Calculated properties

BeV$_2$O$_6$ (C2, No. 5), neutral vanadium interstitial, cell size N$_{atoms}$ = 36 by r²SCAN+D3(BJ)-ATM -> total magnetic moment per cell 5 μ_B
NaSrLaBr6 (P3), neutral H interstitial, 27-atom cell by PBEsol -> total magnetic moment per cell 1 μ_B
HgGa$_2$Se$_3$Te (P1, No. 1), point defect Ag$_{Hg}$, 1 out of 5 by r2SCAN -> total magnetic moment per cell 0.923 μ_B, maximum site-projected spin moment 0.205 μ_B
FH2K2Rb (No. 139), neutral vacant H site (Va_H), 30-atom supercell by PBEsol -> total magnetic moment per cell 1 μ_B, maximum site-projected spin moment 0.019 μ_B
full-Heusler Co$_2$FeAl, point defect Pt$_{Co}$, 1 out of 16 by HSE06 -> total magnetic moment per cell 41.06 μ_B, maximum site-projected spin moment 3.222 μ_B
Ti4Pt3NiGe4 (R3m), neutral Ge vacancy (site 2 of 4), 36-atom cell by vdW-DF2 (remark: doubtful: the moment doesn't fit the electron count, so bands are partly filled on this k-mesh) -> total magnetic moment per cell 0.849 μ_B, maximum site-projected spin moment 0.107 μ_B
KAg2FeV2O8 (P-3), neutral K-on-Ag antisite, 42-atom cell by r2SCAN (remark: not the ground state) -> total magnetic moment per cell 15 μ_B, maximum site-projected spin moment 4.028 μ_B
Al$_4$P$_2$AsSb (Amm2, No. 38), point defect Al$_{Sb}^{0}$, cell size N$_{atoms}$ = 32 by LDA -> total magnetic moment per cell 0.087 μ_B, maximum site-projected spin moment 0.034 μ_B
InGa$_3$Se$_3$S (R3m, No. 160), point defect Ga$_{Se}^{0}$ (site 1 of 3), cell size N$_{atoms}$ = 32 by HSE06+D3(BJ) (remark: doubtful) -> total magnetic moment per cell 0.000 μ_B, maximum site-projected spin moment 0.000 μ_B
RbGaP (C2/m, No. 12), point defect V$_{Ga}^{0}$, cell size N$_{atoms}$ = 36 by r2SCAN (remark: doubtful) -> total magnetic moment per cell 0.500 μ_B, maximum site-projected spin moment 0.120 μ_B
2H-YCuO$_2$, point defect Si$_{Cu}$, with 12.5% silicon by r2SCAN -> total magnetic moment per cell 1 μ_B, maximum site-projected spin moment 0.084 μ_B
Hf2N2Se (Immm), P substituting for Se, 1 in 5 by r²SCAN+D3(BJ) -> total magnetic moment per cell 1 μ_B, maximum site-projected spin moment 0.536 μ_B
La$_2$NiPtO$_6$ (C2/m, No. 12), point defect Cu$_{Ni}$, 1 out of 4 by r2SCAN (remark: not the ground state) -> total magnetic moment per cell 7 μ_B, maximum site-projected spin moment 1.618 μ_B
KNa2SbCl6 (R3), neutral Cl interstitial, 30-atom cell by LDA (remark: doubtful) -> total magnetic moment per cell 0.490 μ_B, maximum site-projected spin moment 0.086 μ_B
In$_8$PAs$_3$Sb$_4$ (Pmm2, No. 25), point defect Mg$_{In}$ (site 8 of 8), 1 out of 16 by r2SCAN (remark: doubtful) -> total magnetic moment per cell 0.111 μ_B, maximum site-projected spin moment 0.025 μ_B
rock-salt magnesium monoxide, point defect Nb$_{Mg}$, with 12.5% niobium by AM05 -> total magnetic moment per cell 2.999 μ_B, maximum site-projected spin moment 2.200 μ_B
CuRh2O4 (Fd-3m), P substituting for O, 1 in 16 by HSE06 -> total magnetic moment per cell 3 μ_B, maximum site-projected spin moment 0.712 μ_B
wurtzite-derived beryllium silicon nitride, point defect Re$_{Si}$, 1 out of 8 by r²SCAN+D3(BJ) -> total magnetic moment per cell 1 μ_B, maximum site-projected spin moment 0.482 μ_B
Al$_6$PAs$_3$Sb$_2$ (P3m1, No. 156), point defect V$_{Sb}^{0}$ (site 1 of 2), cell size N$_{atoms}$ = 48 by PBEsol (remark: doubtful: the moment doesn't fit the electron count, so bands are partly filled on this k-mesh) -> total magnetic moment per cell 0.778 μ_B, maximum site-projected spin moment 0.086 μ_B
scheelite-type yttrium vanadate (I4$_1$/a, No. 88), point defect Sc$_{V}$, 1 out of 4 by PBEsol -> total magnetic moment per cell 2 μ_B, maximum site-projected spin moment 0.327 μ_B
Ba2SrB2O6 (C2/m), neutral B vacancy, 33-atom cell by PBEsol -> total magnetic moment per cell 3 μ_B, maximum site-projected spin moment 0.972 μ_B
NaRaIrH$_6$ (F$\bar{4}$3m, No. 216), point defect Ir$_{Na}^{0}$, cell size N$_{atoms}$ = 36 by PBEsol+SOC (remark: doubtful: the moment doesn't fit the electron count, so bands are partly filled on this k-mesh) -> total magnetic moment per cell 1.883 μ_B, maximum site-projected spin moment 1.587 μ_B, max. abs. orbital moment on a single atom 1.948 μ_B
Ga$_2$SeS (P$\bar{6}$m2, No. 187), point defect Ge$_{Ga}$ (site 2 of 4), 1 out of 24 by BEEF-vdW (remark: doubtful) -> total magnetic moment per cell 0.250 μ_B, maximum site-projected spin moment 0.047 μ_B
CdZnS$_2$ (Pmm2, No. 25), point defect V$_{Cd}^{0}$ (site 1 of 2), cell size N$_{atoms}$ = 24 by PBEsol (remark: doubtful) -> total magnetic moment per cell 0.301 μ_B, maximum site-projected spin moment 0.037 μ_B
SbVO$_4$ (I4$_1$md, No. 109), neutral antisite vanadium on the antimony sublattice, cell size N$_{atoms}$ = 24 by PBE0 -> total magnetic moment per cell 8 μ_B, maximum site-projected spin moment 1.631 μ_B
CuFeSb (R3m, No. 160), point defect Co$_{Cu}$ (8-fold site), 1 out of 8 by PBEsol (remark: doubtful) -> total magnetic moment per cell 16.26 μ_B
tetragonal double perovskite Cs$_2$AgAuCl$_6$, point defect Te$_{Cl}$ (next to 1 Ag), 1 out of 24 by r²SCAN0 -> total magnetic moment per cell 1 μ_B, maximum site-projected spin moment 0.641 μ_B
NiV$_2$O$_6$ (nickel(II) metavanadate) (Amm2, No. 38), point defect N$_{O}$ (2-fold site), with 16.7% nitrogen by HLE17 (remark: doubtful) -> total magnetic moment per cell 1 μ_B, maximum site-projected spin moment 1.450 μ_B
wolframite-type magnesium molybdate, point defect Pb$_{Mo}$, 1 out of 4 by LDA+U -> total magnetic moment per cell 2 μ_B, maximum site-projected spin moment 0.499 μ_B
In$_2$Ga$_5$Sb$_7$ (I$\bar{4}$m2, No. 119), point defect Hg$_{Ga}$ (site 2 of 3), 1 out of 10 by r2SCAN (remark: doubtful) -> total magnetic moment per cell 0.409 μ_B, maximum site-projected spin moment 0.048 μ_B
Ag$_3$PSe$_4$ (P$\bar{4}$3n, No. 218), point defect V$_{P}^{0}$, cell size N$_{atoms}$ = 32 by PBEsol (remark: doubtful: the cell's symmetry or starting geometry may have kept it from a lower structure) -> total magnetic moment per cell 0.942 μ_B, maximum site-projected spin moment 0.108 μ_B
In$_7$As$_3$Sb$_4$ (Cm, No. 8), point defect V$_{In}^{0}$ (site 6 of 7), cell size N$_{atoms}$ = 42 by LDA (remark: doubtful) -> total magnetic moment per cell 0.000 μ_B, maximum site-projected spin moment 0.000 μ_B